DFT results

| Compound | Symmetry | System | Functional | Result |
|---|---|---|---|---|
| MoN$_2$ | Fd-3m, no. 227 | - | rev-vdW-DF2 | volume 26.0 A^3/atom |
| TaNbO$_2$Br$_4$I$_2$ | Cm, no. 8 | +1.6% [001] uniaxial strain | r2SCAN+D3(BJ) | volume 28.3 A^3/atom |
| Ta$_2$NbC$_3$ | P4/nmm, no. 129 | - | r2SCAN | volume 11.2 A^3/atom |
| Mg$_2$ZnO$_3$ | P-6m2, no. 187 | -1% (0001) biaxial strain | M06 | theoretical direct gap E$_g$,dir 4.972 eV |